First-principles data

Hg3ZnS4 (space group P-43m) was studied in MACE-MPA-0 (machine-learned potential), where its energy relative to the composition-weighted average of ZnS and HgS in their F-43m forms equals 13.21 meV atom⁻¹.
HgZn3S4 (space group P-43m) was studied in Stillinger-Weber (force field), where its energy relative to the composition-weighted average of ZnS and HgS in their F-43m forms equals 9.134 meV atom⁻¹.